Computed values

When the O2 + bare rutile TiO2(110) system (coverage 0.87 per nm², intact) is calculated with HSE06-D3//r2SCAN+rVV10 (remark: not checked against measurements; depends on the slab's thickness), the adsorption energy (negative if bound) is -0.20 eV.

We ran ωB97M-V//r2SCAN+rVV10 on GaEt3 adsorbed on bare monoclinic HfO2(-111) (coverage 0.76 per nm², intact) (remark: not checked against measurements) and found that its adsorption energy (negative if bound) is -1.96 eV.